Calculated properties

- Sc₆Te₂Se(310) in C2/m, no. 12, Te-terminated, with Sc beneath: r2SCAN azimuthally averaged tensile surface stress 1.0 N/m
- EuAgP(101̄0) in P6₃/mmc, no. 194, terminated by a half layer of Eu, with AgP beneath: r2SCAN azimuthally averaged tensile surface stress 0.7 N/m
- SrPdIn in Pnma, (101) surface, ending in SrPd over Sr: r2SCAN azimuthally averaged tensile surface stress 0.9 N/m
- SrCd₂(011) in Imma, no. 74, Sr-terminated, with Cd beneath: r2SCAN azimuthally averaged tensile surface stress 0.2 N/m